{"formula": "Ir(CH2CCH2)(CO)3 adsorbate on Ir(211)", "xc": "RPBE//rev-vdW-DF2", "remark": "the same calculation in rev-vdW-DF2 missed its lab check; some starts fell apart, so it may be short-lived", "formation energy w.r.t. Ir(s) + CH4(g) + H2O(g) + H2(g) [eV]": 7.70}
{"formula": "cyclo[CH2CHCHCHCHCH] adsorbed on Rh(111) precovered with 7.9 CO per nm²", "case": "simulation cell of 1.01 nm² in the surface plane", "xc": "optB88-vdW//rev-vdW-DF2", "remark": "the same calculation in rev-vdW-DF2 missed its lab check on clean surfaces", "energy of formation from CH4(g) and H2(g) [eV]": 4.89, "adsorption energy penalty vs. the clean surface (positive = weaker binding) [eV]": 0.76}
{"formula": "Cl at an interstitial site in amorphous In-Ga oxide (In:Ga = 1:2 at. ratio)", "case": "site that at charge -1 holds Cl as chloride bridging three In cations at 2.53, 2.53 and 2.71 Å, Fermi energy at the conduction band bottom, half of one Cl2 molecule as reference", "xc": "HISS", "remark": "a learned potential made the glass; not checked against measurements; one site in one model; includes a lasting rearrangement of the glass", "defect formation energy, q = -1 [eV]": -0.90}
{"formula": "CCO adsorbate on Ni(111)", "xc": "rev-vdW-DF2", "remark": "this method missed its lab check", "E_f [CH4(g)/H2O(g)/H2(g) reference] [eV]": 2.99}
{"formula": "N_O in low-density a-InGaZnO4 (5.24 g/cm³)", "case": "original site bonds O–Ga 1.83 Å, O–Zn 1.98 Å, O–In 2.05 Å, EF = E_CBM, chemical potentials from ½N2 and ½O2", "xc": "r²SCAN", "remark": "a learned potential made the glass; not checked against measurements, and a related check on crystals missed; one site in one model", "defect formation energy, q = -1 [eV]": 3.89}
{"formula": "atomic Al adsorbed on Al/Ni-terminated NiAl(110) precovered with 12.2 Al per nm²", "case": "1.64 nm² cell", "xc": "RPBE//rev-vdW-DF2", "remark": "the same calculation in rev-vdW-DF2 missed its lab check on clean surfaces; the surface itself rearranges", "formation energy, Al(s) reference [eV]": -0.25}
{"formula": "an interstitial N2 molecule in amorphous In-Zn oxide (In:Zn = 1:3)", "case": "at a site beside a void where it rests at charge 0 as an N2 molecule, with N bonded to Zn at 2.06 Å, and N bonded to Zn at 2.46 Å, Fermi level at the conduction band minimum, against N2 gas", "xc": "HISS", "remark": "a learned potential made the glass; not checked against measurements; without dispersion; one site in one model", "defect formation energy, q = 0 [eV]": 1.61}
{"formula": "PF adsorbed on RhSi(011) (MnP type, b < a < c setting) with Si termination", "xc": "optB88-vdW//rev-vdW-DF2", "remark": "the same calculation in rev-vdW-DF2 missed its lab check", "E_f [HF(g)/PH3(g)/H2(g) reference] [eV]": -1.33}
{"formula": "Cp adsorbed on Mo(110)", "xc": "r²SCAN+rVV10//rev-vdW-DF2", "remark": "the same calculation in rev-vdW-DF2 missed its lab check", "energy of formation from CH4(g) and H2(g) [eV]": 4.03}
{"formula": "SiClI adsorbed on Si-terminated ZrSi2(021) (axes c < a < b)", "xc": "r²SCAN+rVV10//rev-vdW-DF2", "remark": "the same calculation in rev-vdW-DF2 missed its lab check", "formation energy referenced to gas-phase HCl, SiH4, HI and H2 [eV]": -2.67}
{"formula": "Cl at an interstitial site in amorphous In-Ga-Zn oxide (In:Ga:Zn = 3:1:1 at. ratio)", "case": "where at charge -1 it settles as chloride, Cl forming 2.66 Å and 2.77 Å bonds to In, Fermi level at the bottom of the conduction band, ½Cl2 as the reference state", "xc": "HISS", "remark": "a learned potential made the glass; not checked against measurements; one site in one model; includes a lasting rearrangement of the glass", "defect formation energy, q = -1 [eV]": -1.42}
{"formula": "Ti(N(CH3)2)3Cp adsorbed on Si-terminated C49-TiSi2(021) (axes a < c < b)", "xc": "optB88-vdW//rev-vdW-DF2", "remark": "the same calculation in rev-vdW-DF2 missed its lab check", "formation energy relative to gas-phase Ti(N(CH3)2)3Cp [eV]": -1.35, "formation energy w.r.t. Ti(s) + CH4(g) + NH3(g) + H2(g) [eV]": 7.70}
{"formula": "interstitial H near the interface of Si4O5N2 on Si(001)", "case": "0.5 Å into the Si from interface 2, bonded to 1 N at charge +1, bonded to 1 Si at charge -1, Fermi level at the VBM of Si, against H2 molecules", "xc": "r²SCAN", "remark": "one site in one model; its depth differs with its charge; not checked against measurements", "formation energy (q = +1) [eV]": 0.05}
{"formula": "O vacancy in the vicinity of the a-InGaZn4O7/a-Al2O3 interface", "case": "interface 2, depth 0.2 Å into a-InGaZn4O7, CN(Al) = 1, CN(In) = 1, CN(Zn) = 1, Fermi energy at the a-InGaZn4O7 VBM, molecular O2 as reference", "xc": "r²SCAN", "remark": "one site in one model; not checked against measurements", "formation energy (q = +1) [eV]": 2.83, "formation energy (q = 0) [eV]": 4.20}
{"formula": "SiH2CH3 on Co/Si-terminated CoSi2(110)", "xc": "RPBE//rev-vdW-DF2", "remark": "the same calculation in rev-vdW-DF2 missed its lab check", "E_f [CH4(g)/SiH4(g)/H2(g) reference] [eV]": -0.26}
{"formula": "CH3CHCH adspecies on the Si termination of tetragonal MoSi2(112)", "xc": "r²SCAN+rVV10//rev-vdW-DF2", "remark": "the same calculation in rev-vdW-DF2 missed its lab check", "energy of formation from CH4(g) and H2(g) [eV]": 2.41}